Fe0.57Ni0.14Si0.07B0.22 metallic glass by DFT (r2SCAN) (remark: a learned potential made the glass; the density missed its lab check) -> elastic modulus (E) 148.501 GPa
Mo0.54Al0.17Ni0.17Zr0.12 metallic glass by DFT (r2SCAN) (remark: a learned potential made the glass; the density missed its lab check) -> elastic modulus (E) 128.582 GPa, mean coordination by solid-angle shells 12.498, mean bond length by solid-angle shells 2.827 Å
Fe0.76Si0.13B0.11 metallic glass by DFT (r2SCAN) (remark: a learned potential made the glass) -> elastic modulus (E) 154.907 GPa
amorphous Mo68Ni18P14 by DFT (r2SCAN) (remark: a learned potential made the glass) -> elastic modulus (E) 152.652 GPa
Fe0.72Ta0.13Si0.15 metallic glass by DFT (r2SCAN) (remark: a learned potential made the glass) -> elastic modulus (E) 148.438 GPa
Fe0.65Co0.12B0.23 metallic glass by DFT (r2SCAN) (remark: a learned potential made the glass) -> elastic modulus (E) 161.922 GPa